- α-NbPd3: r2SCAN-L electronic density of states near the Fermi level (within about 0.2 eV) 0.507 states/eV per atom, Fermi-surface average of vF 4.393 10⁵ m/s